Simulation summary

Crystal & System & Theory & Remark & Reorganisation energy λ for q = -2, starting at the q = -1 equilibrium geometry [eV] \\
\hline
monoclinic hafnium oxide & N at an interstitial site (N$_{i}$), M$_{tot}$ = 0 μ_B at q = -1, M$_{tot}$ = 1 μ_B at q = -2 & HISS & a lower electronic state was found; one charge is never the lowest (negative U); from an extrapolated curve; such values missed their lab check & 4.14 \\